r2SCAN run on alpha-gallium sesquioxide, Cl substituting for O, in the q = +1 charge state finished: on-site force constant of Cl along the softest direction = 7.2 eV/Å², on-site IFC of Cl (intermediate axis) = 15.8 eV/Å², on-site IFC of Cl (stiffest axis) = 22.2 eV/Å²